Calculated properties

[r2SCAN] RhCo3Pt2 [P2/m]: lowest zone-centre optic mode frequency (negative when imaginary) = 66.87 cm-1
[SevenNet-l3i5+D3(BJ) (machine-learned potential)] GeInSbSe [P3m1], on the lattice of GeGaSbSe: lowest zone-centre optic mode frequency (negative when imaginary) = 23.92 cm-1
[PBEsol] YZn3Co2 [Cmmm]: lowest zone-centre optic mode frequency (negative when imaginary) = 15.61 cm-1
[HSE06] WIr2Ni [P4/mmm]: lowest zone-centre optic mode frequency (negative when imaginary) = -69.20 cm-1
[r2SCAN] BaAu2P4 [Fddd], biaxially strained by -1% in the (010) plane: lowest zone-centre optic mode frequency (negative when imaginary) = 23.70 cm-1
[r2SCAN+D3(BJ)] 1T-vanadium disulfide: lowest zone-centre optic mode frequency (negative when imaginary) = 137.4 cm-1
[r2SCAN] AlB2N3 [P3m1], at p = 5 GPa: lowest zone-centre optic mode frequency (negative when imaginary) = 246.4 cm-1, average lattice thermal conductivity at 300 K = 129.3 W/mK, 300 K lattice thermal conductivity (LTC) transverse to the c axis = 144.8 W/mK, κ_L,c(300 K) = 98.36 W/mK, average κ_L at 300 K (isotopically pure) = 139.2 W/mK
[PBEsol] NiPt3 [Pmmm]: lowest zone-centre optic mode frequency (negative when imaginary) = 75.38 cm-1
[HSE06+D3(BJ)] PtSe2 [R-3m]: lowest zone-centre optic mode frequency (negative when imaginary) = 192.1 cm-1
[LC-ωPBE] BiNbO4 (bismuth niobate) [C2/c], biaxially strained by -1% in the (001) plane: lowest zone-centre optic mode frequency (negative when imaginary) = 50.76 cm-1
[PET-OMat-S (machine-learned potential)] ZrNiB4 [Cmmm]: lowest zone-centre optic mode frequency (negative when imaginary) = 149.3 cm-1
[r2SCAN+D3(BJ)-ATM] LiLa2AgO2Se2 [P-4m2]: lowest zone-centre optic mode frequency (negative when imaginary) = 55.81 cm-1, one-third of the trace of the high-frequency dielectric tensor = 5.999, direction-averaged n(0) = 2.449